Calculated properties

ZnGa2SnO6 in R3, uniaxially strained by +3% along [11-20] by DFT (r2SCAN) => mean electron effective mass 0.22 electron masses
Ba2ZrO2Se2 in I4/mmm by DFT (PBEsol) (remark: doubtful) => mean electron effective mass 0.51 electron masses